Computed values

At the HSE level, ordered Sn0.2Si0.8 (C2/m) shows a computed band gap of 0.71 eV.